- pyrochlore La2Sn2O7, Ca_La, 1-in-8 replacement: r2SCAN a-axis lattice constant 10.71 Å, mean dopant-site bond length (CN = 8) 2.558 Å, atomic volume change ΔΩ/Ω0 -0.618 %
- CaV2O6 (C2/m), Cd substituting for V, 1 in 6: PBEsol a-axis lattice constant 10.99 Å, lattice constant b 3.656 Å, lattice constant c 7.087 Å, mean dopant-site bond length (CN = 5) 2.159 Å, atomic volume change ΔΩ/Ω0 3.490 %
- Cs2IrFCl5 (I4mm): r2SCAN a-axis lattice constant 7.228 Å, lattice constant c 10.18 Å
- Mn6FeCo (P4/mmm, no. 123), Cu_Co, 1-in-4 replacement: PBEsol (remark: doubtful) a-axis lattice constant 4.930 Å, lattice constant c 3.458 Å, mean dopant-site bond length (CN = 12) 2.485 Å, atomic volume change ΔΩ/Ω0 0.507 %